With r²SCAN, we obtain for Zn2InCr3O8 (space group C2) a spin polarisation of the current along its most favourable direction of 0.0 %, a largest altermagnetic band splitting of 0.00 eV, an average AM spin splitting of 0.000 eV and an energy of the lowest non-altermagnetic order relative to the lowest altermagnetic order of -0.4 meV per magnetic atom.

With r²SCAN, we obtain for NbTcO4 (space group C2/m) a spin polarisation of the current along its most favourable direction of 0.0 %, a largest altermagnetic band splitting of 0.00 eV and an average AM spin splitting of 0.000 eV.

Calculations on WCl4 (space group P21/c) with r²SCAN+rVV10 yield a spin polarisation of the current along its most favourable direction of 0.0 %, a largest altermagnetic band splitting of 0.00 eV, an average AM spin splitting of 0.000 eV and an energy of the lowest non-altermagnetic order relative to the lowest altermagnetic order of -18.0 meV per magnetic atom.

With r²SCAN+U+rVV10, we obtain for Li2TiCl4 (space group Imma) a spin polarisation of the current along its most favourable direction of 0.0 %, a largest altermagnetic band splitting of 0.00 eV, an average AM spin splitting of 0.000 eV and an energy of the lowest non-altermagnetic order relative to the lowest altermagnetic order of -0.5 meV per magnetic atom.

Calculations on CsMn2F6 (space group P41212) with r²SCAN+rVV10 yield a spin polarisation of the current along its most favourable direction of 0.0 %, a largest altermagnetic band splitting of 0.00 eV, an average AM spin splitting of 0.000 eV and an energy of the lowest non-altermagnetic order relative to the lowest altermagnetic order of -28.1 meV per magnetic atom.

Calculations on CuFeSe2 (space group P-42m) with r²SCAN yield a spin polarisation of the current along its most favourable direction of 0.0 %, a largest altermagnetic band splitting of 0.00 eV, an average AM spin splitting of 0.000 eV and an energy of the lowest non-altermagnetic order relative to the lowest altermagnetic order of -27.2 meV per magnetic atom.

With r²SCAN+U, we obtain for NiFeOF3 (space group P-421m) a spin polarisation of the current along its most favourable direction of 0.0 %, a largest altermagnetic band splitting of 0.00 eV, an average AM spin splitting of 0.000 eV and an energy of the lowest non-altermagnetic order relative to the lowest altermagnetic order of -0.2 meV per magnetic atom.

Calculations on Rb2Co3S4 (space group Ibam) with r²SCAN yield a spin polarisation of the current along its most favourable direction of 0.0 %, a largest altermagnetic band splitting of 0.00 eV, an average AM spin splitting of 0.000 eV and an energy of the lowest non-altermagnetic order relative to the lowest altermagnetic order of -59.1 meV per magnetic atom.

With r²SCAN, we obtain for MnCuAs (space group Pnma) a spin polarisation of the current along its most favourable direction of 0.0 %, a largest altermagnetic band splitting of 0.00 eV, an average AM spin splitting of 0.000 eV and an energy of the lowest non-altermagnetic order relative to the lowest altermagnetic order of -45.3 meV per magnetic atom.

Calculations on MnF4 (space group Fdd2) with r²SCAN+rVV10 yield a spin polarisation of the current along its most favourable direction of 0.0 %, a largest altermagnetic band splitting of 0.00 eV, an average AM spin splitting of 0.000 eV and an energy of the lowest non-altermagnetic order relative to the lowest altermagnetic order of -4.2 meV per magnetic atom.

With r²SCAN+U, we obtain for YFeO3 (space group P63/mmc) a spin polarisation of the current along its most favourable direction of 0.0 %, a largest altermagnetic band splitting of 0.00 eV and an average AM spin splitting of 0.000 eV.

With r²SCAN, we obtain for TcO(SO4) (space group C2/c) a spin polarisation of the current along its most favourable direction of 0.0 %, a largest altermagnetic band splitting of 0.00 eV, an average AM spin splitting of 0.000 eV and an energy of the lowest non-altermagnetic order relative to the lowest altermagnetic order of -11.1 meV per magnetic atom.

Calculations on CuMn2NTe (space group P4/mmm) with r²SCAN yield a spin polarisation of the current along its most favourable direction of 0.0 %, a largest altermagnetic band splitting of 0.00 eV, an average AM spin splitting of 0.000 eV and an energy of the lowest non-altermagnetic order relative to the lowest altermagnetic order of -80.8 meV per magnetic atom.

With r²SCAN+U, we obtain for rutile MoO2 a spin polarisation of the current along its most favourable direction of 0.0 %, a largest altermagnetic band splitting of 0.00 eV, an average AM spin splitting of 0.000 eV and an energy of the lowest non-altermagnetic order relative to the lowest altermagnetic order of -167.0 meV per magnetic atom.

With r²SCAN, we obtain for BaNiF4 (space group Cmc21) a spin polarisation of the current along its most favourable direction of 0.0 %, a largest altermagnetic band splitting of 0.00 eV, an average AM spin splitting of 0.000 eV and an energy of the lowest non-altermagnetic order relative to the lowest altermagnetic order of -29.2 meV per magnetic atom.

Calculations on SrMgMn2O4 (space group I-42m) with r²SCAN yield a spin polarisation of the current along its most favourable direction of 0.0 %, a largest altermagnetic band splitting of 0.00 eV, an average AM spin splitting of 0.000 eV and an energy of the lowest non-altermagnetic order relative to the lowest altermagnetic order of -9.8 meV per magnetic atom.

With r²SCAN, we obtain for CuWO4 (space group P21) a spin polarisation of the current along its most favourable direction of 0.0 %, a largest altermagnetic band splitting of 0.00 eV, an average AM spin splitting of 0.000 eV and an energy of the lowest non-altermagnetic order relative to the lowest altermagnetic order of -3.0 meV per magnetic atom.

With r²SCAN+U, we obtain for K2CuCoF6 (space group P42/mcm) a spin polarisation of the current along its most favourable direction of 0.0 %, a largest altermagnetic band splitting of 0.00 eV, an average AM spin splitting of 0.000 eV and an energy of the lowest non-altermagnetic order relative to the lowest altermagnetic order of -2.8 meV per magnetic atom.

Calculations on Na3VCl6 (space group P21/c) with r²SCAN+rVV10 yield a spin polarisation of the current along its most favourable direction of 0.0 %, a largest altermagnetic band splitting of 0.00 eV, an average AM spin splitting of 0.000 eV and an energy of the lowest non-altermagnetic order relative to the lowest altermagnetic order of -15.3 meV per magnetic atom.

Calculations on CrTiF5 (space group C2/c) with r²SCAN+rVV10 yield a spin polarisation of the current along its most favourable direction of 0.0 %, a largest altermagnetic band splitting of 0.00 eV, an average AM spin splitting of 0.000 eV and an energy of the lowest non-altermagnetic order relative to the lowest altermagnetic order of -5.9 meV per magnetic atom.

With r²SCAN, we obtain for RbCuCl2F (space group I4/mcm) a spin polarisation of the current along its most favourable direction of 0.0 %, a largest altermagnetic band splitting of 0.00 eV, an average AM spin splitting of 0.000 eV and an energy of the lowest non-altermagnetic order relative to the lowest altermagnetic order of -9.0 meV per magnetic atom.

Calculations on CuMnBr4 (space group P-42c) with r²SCAN+rVV10 yield a spin polarisation of the current along its most favourable direction of 0.0 %, a largest altermagnetic band splitting of 0.00 eV, an average AM spin splitting of 0.000 eV and an energy of the lowest non-altermagnetic order relative to the lowest altermagnetic order of -4.4 meV per magnetic atom.

With r²SCAN+rVV10, we obtain for cubic perovskite KOsO3 a spin polarisation of the current along its most favourable direction of 0.0 %, a largest altermagnetic band splitting of 0.00 eV and an average AM spin splitting of 0.000 eV.

With r²SCAN+U, we obtain for CuCrO4 (space group Cmcm) a spin polarisation of the current along its most favourable direction of 0.0 %, a largest altermagnetic band splitting of 0.00 eV, an average AM spin splitting of 0.000 eV and an energy of the lowest non-altermagnetic order relative to the lowest altermagnetic order of -2.0 meV per magnetic atom.

With r²SCAN, we obtain for Co2InSe3 (space group I-4m2) a spin polarisation of the current along its most favourable direction of 94 %, a largest altermagnetic band splitting of 1.31 eV, an average AM spin splitting of 0.307 eV and an energy of the lowest non-altermagnetic order relative to the lowest altermagnetic order of 1.2 meV per magnetic atom.

With r²SCAN+rVV10, we obtain for 1T-VCl2 (space group P-3m1) a spin polarisation of the current along its most favourable direction of 0.0 %, a largest altermagnetic band splitting of 0.00 eV and an average AM spin splitting of 0.000 eV.

With r²SCAN, we obtain for Cu2FeSnS4 (space group Pmn21) a spin polarisation of the current along its most favourable direction of 0.0 %, a largest altermagnetic band splitting of 0.00 eV, an average AM spin splitting of 0.000 eV and an energy of the lowest non-altermagnetic order relative to the lowest altermagnetic order of -5.5 meV per magnetic atom.

With r²SCAN, we obtain for LiLaRhO4 (space group I4/mcm) a spin polarisation of the current along its most favourable direction of 0.0 %, a largest altermagnetic band splitting of 0.00 eV, an average AM spin splitting of 0.000 eV and an energy of the lowest non-altermagnetic order relative to the lowest altermagnetic order of -48.0 meV per magnetic atom.

Calculations on MoBr2Cl (space group C2/c) with r²SCAN+U+rVV10 yield a spin polarisation of the current along its most favourable direction of 0.0 %, a largest altermagnetic band splitting of 0.00 eV, an average AM spin splitting of 0.000 eV and an energy of the lowest non-altermagnetic order relative to the lowest altermagnetic order of -11.0 meV per magnetic atom.

Calculations on Co2(PO4)F (space group C2/m) with r²SCAN+U+rVV10 yield a spin polarisation of the current along its most favourable direction of 0.0 %, a largest altermagnetic band splitting of 0.00 eV, an average AM spin splitting of 0.000 eV and an energy of the lowest non-altermagnetic order relative to the lowest altermagnetic order of -3.8 meV per magnetic atom.

Calculations on NiCrVO5 (space group C2/c) with r²SCAN+U yield a spin polarisation of the current along its most favourable direction of 0.0 %, a largest altermagnetic band splitting of 0.00 eV, an average AM spin splitting of 0.000 eV and an energy of the lowest non-altermagnetic order relative to the lowest altermagnetic order of -2.2 meV per magnetic atom.

With r²SCAN, we obtain for Sr2InRuO6 (space group P21/c) a spin polarisation of the current along its most favourable direction of 0.0 %, a largest altermagnetic band splitting of 0.00 eV, an average AM spin splitting of 0.000 eV and an energy of the lowest non-altermagnetic order relative to the lowest altermagnetic order of -1.5 meV per magnetic atom.